Calculated properties

Formula; Space group; System; Method; Remark; Result
amorphous Ga2O3; -; "Ga atom (bonded to 5 O; 2.48 Å from the defect) at interstitial H (charge +1; as a hydroxyl; nearest metals Ga at 2.5 Å, Ga at 2.5 Å, Ga at 2.8 Å, Ga at 2.9 Å and Ga at 3.2 Å)"; HSE06 on r2SCAN geometries; "such values missed their lab check; a learned potential made the glass; includes a lasting rearrangement of the glass"; ⁷¹Ga NMR quadrupolar coupling parameter C_Q -9.7 MHz
monoclinic hafnium(IV) oxide; P21/c; vacancy-lutetium pair (v_O–Lu_Hf), lowest formation energy configuration for each q; HSE06 hybrid DFT; not checked against measurements; "ΔEf (q = +1, EF = E_VBM) at a hydrostatic volume change ΔV/V0 = -1.5% 65 meV; ΔEf (q = +1, EF = E_VBM) at a hydrostatic volume change ΔV/V0 = +1.5% -78 meV; formation energy at -2% (001) biaxial strain relative to the unstrained crystal, charge state +1, Fermi level at the valence band maximum 15 meV; formation energy at +2% (001) biaxial strain relative to the unstrained crystal, charge state +1, Fermi level at the valence band maximum -124 meV; change in defect formation energy at -1% strain under uniaxial stress along [100], charge state +1, Fermi level at the VBM -4 meV; change in defect formation energy at +1% strain under uniaxial stress along [100], charge state +1, Fermi level at the VBM -2 meV"
polar orthorhombic (Pca21) ZrO2 with Ca on 6.25% of the cation sites and compensating vacancies on 3.12% of the O sites; -; (111) film at 0% biaxial strain, one quasi-random Zr30Ca2O62 cell, uniform polarization reversal with oxygen crossing the cation planes, through Pbcm; HSE06 on r2SCAN+rVV10 geometries; the polar phase is strongly distorted; calculated VBM–CBM gap (at the transition state) 4.76 eV
CdI2-type hafnium(IV) sulfide; -; potassium interstitial; r2SCAN+rVV10; -; r_min(K–S), charge state q = +1 2.77 angstrom
dissociation of adsorbed BH2OC(CH3)(CHC(CH3)(O)) into adsorbed BHOC(CH3)(CHC(CH3)(O)) and an adsorbed H atom on the (211) surface of Rh; -; -; r2SCAN+rVV10//rev-vdW-DF2; "the same calculation in rev-vdW-DF2 missed its lab check; a lower, chelated state may have been missed; the slab's lower magnetic state isn't used"; ETS − EIS, with the adsorbed reactant as initial state 0.28 eV
Si28B6P4O75 glass (a borophosphosilicate with Si, B and P in the atomic proportions 14:3:2); -; reaction Si-O + H2S → Si-SH + H-O of one molecule with one Si-O bond, scission of a representative 1.62 Å bond, with 4 O around the attacked silicon and 2 Si subtending 136° at the leaving oxygen; transition-state theory on r2SCAN+rVV10; "not checked against measurements; the glass is a bond-switching model; no tunnelling or back reaction"; "decadic logarithm of the kinetic prefactor in s⁻¹ with the zero-point vibrational term at 25 °C 13.8; log10(k/s⁻¹) at 400 °C, with the molecule already next to the bond -0.2; log10 of the reaction rate per bond in s⁻¹ at 400 °C, in equilibrium with the gas at 1 bar -12.7; decadic logarithm of the kinetic prefactor in s⁻¹ with the zero-point vibrational term at 400 °C 12.9; log10(k/s⁻¹) at 900 °C, with the molecule already next to the bond 5.1; log10 of the reaction rate per bond in s⁻¹ at 900 °C, in equilibrium with the gas at 1 bar -5.3"
hydrogen adatom on Si-terminated MoSi2(112) (tetragonal) bearing 2.4 preadsorbed (CH3)3CN groups per square nanometre; -; supercell area of 1.65 nm²; r2SCAN+rVV10//rev-vdW-DF2; the same calculation in rev-vdW-DF2 missed its lab check on clean surfaces; formation energy w.r.t. H2 gas -0.72 eV
hafnium(III) nitride; Fm-3m; beryllium diffusion via vacancies, on the Hf sublattice, in a pair with one Hf vacancy; optB86b-vdW on r2SCAN geometries; "not checked against measurements; activation energies built on it missed their lab check"; "migration energy for three-dimensional diffusion 3.49 eV; maximum saddle-point energy of the dopant-moving jumps, with the lowest dopant–vacancy pair as zero 0.71 eV"
O-site N with added H close to the a-Al2O3/a-InGa3Zn2O8 interface; -; d_int = 6.3 Å (in a-InGa3Zn2O8, from interface #1); HSE06 hybrid DFT; one site in one model; "net spin magnetic moment in charge state +1 1 μB; largest atomic Hirshfeld spin population, on N, charge state +1 0.66 μB"
gas-phase channel e⁻ + YCl3·C5H5N → YCl3⁺ + C5H5N + 2 e⁻; -; py: pyridine; B2GP-PLYP-D3(BJ)//ωB97X-D3(BJ); not checked against measurements; 0 K thermochemical threshold energy 12.35 eV
non-crystalline In-Ga oxide of metal composition In:Ga = 1:5; -; "Ga atom (bonded to 4 O and 1 H; to 5 O without the defect; 1.93 Å from the defect) at interstitial H (charge -1; as H on metal; nearest metals Ga at 1.6 Å, Ga at 1.9 Å, Ga at 2.6 Å, Ga at 2.9 Å and Ga at 3.0 Å)"; HSE06 on r2SCAN geometries; "such values missed their lab check; a learned potential made the glass; usually not the lowest form at this charge"; ⁷¹Ga NMR quadrupolar coupling parameter C_Q 20.8 MHz
Ge4SeS3; P-1; Si on Ge's site, an ordered alloy, on the 2i site with 3 S neighbours at a mean 2.44 Å; HSE06 hybrid DFT; -; lowest stable charge state 0.00 e